Computed values

When the ordered Si0.5Ge0.5(1 0 0) surface in Pmma (7.8 Å film, hydrogen-capped) is calculated with r2SCAN+SOC, the E_vac − E_CBM is 3.34 eV.